Simulation summary

| formula | symmetry | case | method | remark | result |
|---|---|---|---|---|---|
| zinc-blende GaAs | F-43m | Sn on Ga's site next to a vacancy of As, charge 0, atom: Sn with 3 As at 2.68 to 2.72 Å, part of the defect | PBEsol ΔSCF on r2SCAN geometries | such values missed their lab check, which had only other elements; one k-point can split like atoms by about 0.3 eV; less sure, as charge may have moved towards the hole | core-level Sn 3d binding-energy shift (relative to Sn on Ga's site at charge +1) -1.00 eV |
| diamond cubic Si | Fd-3m | Pt on Si's site next to Sn on Si's site, charge 0, atom: Sn with 3 Si at 2.56 Å and 1 Pt at 2.58 Å, part of the defect | HSE06 ΔSCF on r2SCAN geometries | such values missed their lab check, which had only other elements; the ground state's spin is unsure; one k-point can split like atoms by about 0.3 eV | core-level Sn 3d binding-energy shift (relative to Sn on Si's site at charge 0) 0.32 eV |
| amorphous Al2O3 on the (001) surface of SnO | - | Sn atom (bonded to 4 O at 2.06 to 2.14 Å and 1 Al at 2.66 Å; 1.9 Å from the defect's centre; 2.0 Å into the SnO from the interface) at a regular Sn-Al bond with added H (charge +1; 0.3 Å into the SnO from the interface) in a stack | PBEsol ΔSCF on HSE06+D3(BJ) geometries | atoms' shifts narrowly missed their lab check; one small model of the interface; the passivant doesn't stay bonded at the defect; the named bond stays whole, and another breaks | core-level Sn 3d binding-energy shift (relative to the mean line inside the SnO without the defect) 0.65 eV; initial-state part of the Sn 3d shift (relative to the mean line inside the SnO without the defect) 0.51 eV; final-state (screening) part of the Sn 3d shift (relative to the mean line inside the SnO without the defect) 0.14 eV |
| alpha-tin monoxide | P4/nmm | Sn-site Y (Y_Sn), charge +1, atom: Sn with 4 O at 2.18 to 2.22 Å, 3.8 Å from the defect | PBEsol ΔSCF on r2SCAN geometries | such values missed their lab check, which had only other elements | core-level Sn 3d binding-energy shift (relative to the perfect crystal) 0.30 eV |